DFT results

inverse spinel magnesium indate (No. 74) / r²SCAN / bulk modulus K 156 GPa
MgTi(BO3)2 (No. 148) / r²SCAN+U / average linear thermal expansion coefficient at 300 K from r2SCAN+U in the full quasi-harmonic approximation 7.6 ppm/K / r²SCAN+U fraction of the positive part of CTE(300 K) compensated by modes with γi < 0 0.00 % / κL/CLTE ratio at T = 300 K calculated with r2SCAN+U 1.86 MW/m
AgMgBeAlTe4 (No. 82) / r²SCAN+rVV10 / crystallographic density Dx 4.89 g/cc / cohesive energy (E_coh) 3.35 eV per atom
NaZnSnSb (No. 169) / r²SCAN / enthalpy of formation -0.22 eV per atom
technetium monocarbide (TcC) (No. 109) / r²SCAN / crystallographic density Dx 9.33 g/cc / energy above the convex hull of competing phases 171 meV atom⁻¹ / cohesive energy (E_coh) 6.83 eV per atom / Fermi-level density of states 0.46 per eV per atom
LaY4Te6 (No. 63) / r²SCAN+rVV10 / enthalpy of formation -1.68 eV per atom
LaGaGeO5 (No. 2) / HSE / calculated smallest direct band-gap energy Eg,dir 5.07 eV
niningerite (magnesium monosulfide) / r²SCAN+rVV10 / magnetic moment per atom 0.00 μ_B/atom
tin(II) tungstate (SnWO4) (No. 198), (201) surface plane / r²SCAN / surface energy σ 0.26 J/m²
Sn5Bi6 (No. 166) / r²SCAN / V/N 31.9 Å3/atom
MnNbBO5 (No. 2) / r²SCAN+U / modulus of rigidity (G) 69 GPa / Young's modulus 172 GPa
Ca3YSi4 (No. 25) / r²SCAN / modulus of rigidity (G) 49 GPa / Young's modulus 117 GPa
ordered In0.75Ga0.25N (No. 121) / HSE / calculated smallest direct band-gap energy Eg,dir 0.93 eV
Hf5BN4 (No. 87), (001) surface plane / r²SCAN / WF 2.60 eV
Ni2Si3 (No. 194) / phonons alone in r²SCAN, at 300 K / electron mean free path λ at 300 K (r2SCAN, with any SOC correction) 11.2 nm / phonon contribution to the electrical resistivity at 300 K at the r2SCAN level, with any spin-orbit coupling (SOC) correction included 9.93 uOhm cm
Mg2GeTe4 (No. 121) / HSE / calculated smallest direct band-gap energy Eg,dir 2.14 eV
AcInGa (No. 186), spin-orbit: if heavy / Ziman's formula (on r²SCAN's electron-phonon coupling, with PBEsol's spin-orbit correction) / phonon-limited TCR at 300 K (r2SCAN, including any SOC correction) 0.341 % per K
La2YMg2 (No. 166), (01-15) surface plane / r²SCAN / WF 3.14 eV
Li4SiB2 (No. 187) / r²SCAN / crystallographic density Dx 1.32 g/cc / energy above the convex hull of competing phases 171 meV atom⁻¹ / cohesive energy (E_coh) 3.44 eV per atom / Fermi-level density of states 0.22 per eV per atom
Ta2IrAl3 (No. 194), (21-30) surface plane / GGA-PBEsol / WF 4.08 eV
Hf6Co23 (Fm-3m) / r²SCAN / enthalpy of formation -0.22 eV per atom
sodium carbodiimide (Na2CN2) (No. 205) / r²SCAN / enthalpy of formation -0.55 eV per atom
CaAlGeN3 (Cc) / r²SCAN+rVV10 / crystallographic density Dx 4.03 g/cc / energy above the convex hull of competing phases -9 meV atom⁻¹ / cohesive energy (E_coh) 5.22 eV per atom
Sr6CaBi2F10 (No. 139), (101) surface plane / r²SCAN / WF 2.33 eV